First-principles data

crystal & system & functional & pre-kick mean Hf-O bond length to the surface [Å] & length of the Hf-Cl bond anchoring it to the surface prior to recoil [Å] & intragroup Hf-Cl bond length before the kick [Å] & group Bader charge q$_{Bader}$ before recoil [e] & net Bader charge of the kicked hafnium atom prior to recoil [e] & mean Bader charge on the bonded Cl neighbors before the kick [e] \\
\hline
rearranged form of bare monoclinic HfO2(001), then modified (added HCl: 5.7 per nm²) & recoil ejection of HfCl from the surface, kick along the outward normal to the group HfCl as a whole, which has 5 Hf-O and 1 Hf-Cl bonds to the surface and whose Hf lies 2.21 Å below the highest atom, 1.06 nm² cell at 0 K & DFT (r2SCAN) & 2.13 & 2.58 & 2.58 & 1.89 & 2.60 & -0.67 \\